hexagonal GaPtNiSc (space group P-6m2, hexagonal) was studied in r2SCAN meta-GGA, where its absorptive part of the interband relative permittivity at 0.5 eV equals 92, its absorptive part of the interband relative permittivity at 0.75 eV equals 44, its absorptive part of the interband relative permittivity at 1 eV equals 24, its absorptive part of the interband relative permittivity at 1.25 eV equals 21, its absorptive part of the interband relative permittivity at 1.5 eV equals 20 and its absorptive part of the interband relative permittivity at 2 eV equals 14. face-centered cubic praseodymium was studied in r2SCAN meta-GGA, where its wavelength of the reflectance dip equals 450 nm and its reflectivity at the dip equals 60 %.